First-principles data

- non-crystalline InGaZnO4, O atom (bonded to 2 In, 1 Ga and 1 Zn; 2.92 Å from the defect) at interstitial H (charge -1; as H on metal; nearest metals Zn at 1.6 Å, Zn at 1.7 Å, In at 3.2 Å, In at 3.2 Å and Ga at 3.3 Å): HSE06 on r2SCAN geometries (remark: such values missed their lab check; a learned potential made the glass; usually not the lowest form at this charge) quadrupole coupling C_Q of ¹⁷O -3.15 MHz